First-principles data

* adsorbed SiH2Cl on the silicon-terminated (111) surface of C54-phase TiSi2 already bearing 17.6 titanium adatoms per square nanometer, slab cell with a surface area of 1.36 nm²: rev-vdW-DF2 (remark: the program warned about an electronic state; an adsorbed state may be short-lived) closest Si(ads)–Ti(surf) contact 2.42 Å, closest H(ads)–Ti(surf) contact 2.04 Å, closest Cl(ads)–Ti(surf) contact 2.46 Å, r_max(Si–H), adsorbate-internal bonds 1.63 Å, r(Si–Cl) within the adsorbate 2.39 Å
* atomic Si adsorbed on Si/Ti-terminated Ti5Si3(0001): rev-vdW-DF2 (remark: the program warned about an electronic state) closest Si(ads)–Ti(surf) contact 2.42 Å, shortest adsorbate-surface Si-Si bond length 2.51 Å
* SiCl2/TiN(100), clean surface, molecularly adsorbed at 0.86 per nm²: rev-vdW-DF2 shortest bond length between an Si atom of the adsorbate and an Ti atom of the surface 2.49 Å